{"compound": "ZnV2O6", "space_group": "Pbcn", "system": "(100) surface, slab: large", "method": "the study of adsorption in HSE06+D4 (starting from r2SCAN's structures)", "adsorption energy E_ads of OH calculated using HSE06 with the D4 dispersion correction [eV]": 1.45}